{"compound": "Zn2SnSi2O8", "space_group": "C2/m, no. 12", "system": "Zn_{Si} (q = 0), 26-atom cell, from the pure elements", "method": "r2SCAN", "E_form [eV]": 6.16}